Q: What does r2SCAN+rVV10 give for Br6 Os1 Pb1 in C2/c?
A: The b-axis electron effective mass is 4.7 m₀, the effective mass of electrons at an angle of 11° to the crystallographic c axis is 8.3 m₀ and the m_e* (11° from a*) is 16 m₀.

Task: estimate the r2SCAN+rVV10 result for Cl8 K1 Np1 Sr2 in Pmmm.
Answer: electron effective mass along the a axis 9.1 m₀

Q: What does r2SCAN+rVV10 give for orthorhombic SiSe2?
A: The b-axis electron effective mass is 0.50 m₀, the electron effective mass along the a axis is 0.59 m₀ and the electron effective mass along the c axis is 1.5 m₀.

Q: What does DFT (r2SCAN) give for O6 V2 Zn1 in P-1?
A: The effective mass of electrons at an angle of 6° to the crystallographic c axis is 1.8 m₀, the m_e* (6° from a*) is 3.9 m₀ and the m_e* at 6° from the (010) plane normal is 20 m₀.